| Crystal | Space group | System | Theory | Minimum optical phonon frequency ω_min at the Γ point (imaginary modes negative) [cm^-1] |
|---|---|---|---|---|
| Ti2Sn2Te3SSe4 | P1 | +3.6% shear strain between [010] and [001] | GGA-PBEsol | 23.97 |
| Al₄NPAs₂ | Pm | keeping the Ga₄NPAs₂ lattice | GGA-PBEsol | 81.52 |
| Ti-Nb-V-W compound TiNbVW | F4̄3m | - | HSE | 144.2 |
| Al₅P₂As₃ | I4̄m2 | - | r²SCAN | 81.97 |